Calculated properties

At the transition-state theory on rev-vdW-DF2//r²SCAN+rVV10 level, the reaction [C4H9S]* + GaMe3 → Me* + [C4H9S]GaMe2 (GaMe3 = trimethylgallium) at a full inhibitor layer of butanethiol (bound by BuSH + OH* → C4H9S* + H2O; 3.3 per nm²) on amorphous HfO2 with 6.7 OH per nm² (1.19 nm² cell, gas at 10 Pa) (remark: not checked against measurements; from a constrained structure, not a true saddle; one patch of a glass that a learned potential made; the products lie above the transition state; with estimated vibrations) shows a base-10 logarithm of the per-site net rate in s⁻¹ at 150 °C, assuming no competing reactions of -7.5, a base-10 logarithm of the per-site net rate in s⁻¹ at 250 °C, assuming no competing reactions of -6.6 and a base-10 logarithm of the per-site net rate in s⁻¹ at 350 °C, assuming no competing reactions of -5.9.
At the transition-state theory on ωB97M-V//r²SCAN+rVV10 level, the reaction [C6H5O3P]H* + HfCl4 → [C6H5O3P]HfCl3* + HCl at a full inhibitor layer of phenylphosphonic acid (bound by PhPO3H2 + OH* → PC6H6O3* + H2O; 3.4 per nm²) on amorphous SiO2 surface bearing 4.1 OH groups per nm² (1.45 nm² periodic slab, gas held at 10 Pa) (remark: not checked against measurements; a chelated product may be lower; no saddle was found; one patch of a glass that a learned potential made; the products lie above the transition state; the slab has a lower form; with estimated vibrations) shows a base-10 logarithm of the per-site net rate in s⁻¹ at 150 °C, assuming no competing reactions of -3.6.
According to transition-state theory on rev-vdW-DF2//r²SCAN+rVV10, the reaction HfCp(NMe2)3 → C11H22HfN3* + H* (by C-H scission; HfCp(NMe2)3 = (cyclopentadienyl)tris(dimethylamido)hafnium) at a full inhibitor layer of butanethiol (bound by BuSH → C4H9S* + ½ H2; 6.1 per nm²) on bare W(110) (1.48 nm² cell, gas at 10 Pa) (remark: not checked against measurements; from a constrained structure, not a true saddle; the final products' energy is unknown; with estimated vibrations) has a base-10 logarithm of the per-site net rate in s⁻¹ at 150 °C, assuming no competing reactions of -107.0, a base-10 logarithm of the per-site net rate in s⁻¹ at 250 °C, assuming no competing reactions of -87.9 and a base-10 logarithm of the per-site net rate in s⁻¹ at 350 °C, assuming no competing reactions of -74.9.
At the transition-state theory on rev-vdW-DF2//r²SCAN+rVV10 level, the reaction Ru(EtCp)2 → C14H17Ru* + H* (by C-H scission; Ru(EtCp)2 = bis(ethylcyclopentadienyl)ruthenium) at a full inhibitor layer of 1,2,4-triazole (bound by triazole → C2H2N3* + ½ H2; 5.4 per nm²) on Cu (111), bare (1.48 nm² periodic slab, gas held at 10 Pa) (remark: not checked against measurements; a lower path may exist; assumes that the H is carried off; the inhibitors move aside, over an unknown barrier; with estimated vibrations) shows a base-10 logarithm of the per-site net rate in s⁻¹ at 150 °C, assuming no competing reactions of -16.2, a base-10 logarithm of the per-site net rate in s⁻¹ at 250 °C, assuming no competing reactions of -13.2 and a base-10 logarithm of the per-site net rate in s⁻¹ at 350 °C, assuming no competing reactions of -11.2.
At the transition-state theory on r²SCAN+rVV10 level, the reaction Ru(tmm)(CO)3 → Ru(tmm)(CO)2* + CO* (Ru(tmm)(CO)3 = tricarbonyl(trimethylenemethane)ruthenium) at a full inhibitor layer of phenol (bound by phenol → C6H5O* + ½ H2; 5.6 per nm²) on bare TiN(100) (1.78 nm² cell, gas at 10 Pa) (remark: not checked against measurements; a surface atom is drawn up, over an unknown barrier; from a constrained structure, not a true saddle; the final products' energy is unknown; with estimated vibrations) shows a base-10 logarithm of the per-site net rate in s⁻¹ at 150 °C, assuming no competing reactions of -69.6, a base-10 logarithm of the per-site net rate in s⁻¹ at 250 °C, assuming no competing reactions of -56.8 and a base-10 logarithm of the per-site net rate in s⁻¹ at 350 °C, assuming no competing reactions of -48.0.
According to transition-state theory on optB88-vdW//r²SCAN+rVV10, the reaction MoO2Cl2 → MoO2Cl* + Cl* at a full inhibitor layer of hexanethiol (bound by HexSH → C6H13S* + ½ H2; 5.9 per nm²), less one molecule per cell, on Mo (110), bare (1.54 nm² periodic slab, gas held at 10 Pa) (remark: not checked against measurements; from a constrained structure, not a true saddle; the adsorbed precursor is ionized, so this holds only at about one per cell; the inhibitors move aside, over an unknown barrier; the rate leaves out the wait in a deeper state, so may be far too fast; the reference layer relaxed to a lower form; the top may be a constrained point on the way into the layer; with estimated vibrations) has a base-10 logarithm of the per-site net rate in s⁻¹ at 250 °C, assuming no competing reactions of 0.5, a base-10 logarithm of the per-site net rate in s⁻¹ at 400 °C, assuming no competing reactions of 0.3 and a base-10 logarithm of the per-site net rate in s⁻¹ at 550 °C, assuming no competing reactions of 0.2.
According to transition-state theory on optB88-vdW//r²SCAN+rVV10, the reaction Ta(NtBu)(NMe2)3 → Ta(NtBu)(NMe2)2* + NMe2* (Ta(NtBu)(NMe2)3 = (tert-butylimido)tris(dimethylamido)tantalum) at a full inhibitor layer of butanethiol (bound by BuSH → C4H9S* + ½ H2; 5.7 per nm²), less one molecule per cell, on Ru (0001), bare (1.57 nm² periodic slab, gas held at 10 Pa) (remark: not checked against measurements; a structure isn't fully relaxed; from a constrained structure, not a true saddle; the final products' energy is unknown; with estimated vibrations) has a base-10 logarithm of the per-site net rate in s⁻¹ at 150 °C, assuming no competing reactions of -58.3, a base-10 logarithm of the per-site net rate in s⁻¹ at 250 °C, assuming no competing reactions of -48.5 and a base-10 logarithm of the per-site net rate in s⁻¹ at 350 °C, assuming no competing reactions of -41.8.
According to transition-state theory on r²SCAN+rVV10, the reaction O-H* + Ru(EtCp)(dmpd) → O-Ru(dmpd)* + EtCpH (Ru(EtCp)(dmpd) = (2,4-dimethylpentadienyl)(ethylcyclopentadienyl)ruthenium) on amorphous Al2O3 surface bearing 7.2 OH groups per nm² (1.11 nm² periodic slab, gas held at 10 Pa) (remark: this method missed its lab check on sticking probabilities; crowded by its periodic images; one patch of a glass that a learned potential made; the slab has a lower form) has a base-10 logarithm of the per-site net rate in s⁻¹ at 150 °C, assuming no competing reactions of -13.8, a base-10 logarithm of the per-site net rate in s⁻¹ at 250 °C, assuming no competing reactions of -10.3, a base-10 logarithm of the per-site net rate in s⁻¹ at 350 °C, assuming no competing reactions of -8.0 and a base-10 logarithm of the per-site net rate in s⁻¹ at 450 °C, assuming no competing reactions of -6.4.
At the transition-state theory on optB88-vdW//r²SCAN+rVV10 level, the reaction [C6H5O]* + MoCl5 → Cl* + [C6H5O]MoCl4 at a full inhibitor layer of phenol (bound by phenol → C6H5O* + H*; 1.7 per nm²), less one molecule per cell, on a-Si3N4 with an areal density of 4.3 per nm² for NH2 and 4.3 per nm² for NH (1.16 nm² periodic slab, gas held at 10 Pa) (remark: not checked against measurements; from a constrained structure, not a true saddle; its edge-sharing tetrahedra may be unusually reactive; its electronic state is in doubt; one patch of a glass that a learned potential made; the slab has a lower form; with estimated vibrations) shows a base-10 logarithm of the per-site net rate in s⁻¹ at 250 °C, assuming no competing reactions of -9.5, a base-10 logarithm of the per-site net rate in s⁻¹ at 400 °C, assuming no competing reactions of -7.3 and a base-10 logarithm of the per-site net rate in s⁻¹ at 550 °C, assuming no competing reactions of -6.3.
According to transition-state theory on rev-vdW-DF2//r²SCAN+rVV10, the reaction O-[C6H11]* + Ru(EtCp)2 → O-Ru(EtCp)* + [C6H11]EtCp* (Ru(EtCp)2 = bis(ethylcyclopentadienyl)ruthenium) at a full inhibitor layer of 3-hexyne (bound by hexyne + H* → C6H11*; 2.8 per nm²), less one molecule per cell, on wurtzite-type CoO(0001) surface with a bridging OH coverage of 5.7 nm⁻² (model of the native oxide of Co) (1.40 nm² periodic slab, gas held at 10 Pa) (remark: not checked against measurements; a higher saddle may lie on the way; an unconfirmed saddle; the product can fall back, so it assumes a further step that takes 1 s; this method nearly closes the oxide's gap; with estimated vibrations) has a base-10 logarithm of the per-site net rate in s⁻¹ at 150 °C, assuming no competing reactions of -29.7, a base-10 logarithm of the per-site net rate in s⁻¹ at 250 °C, assuming no competing reactions of -26.4 and a base-10 logarithm of the per-site net rate in s⁻¹ at 350 °C, assuming no competing reactions of -24.6.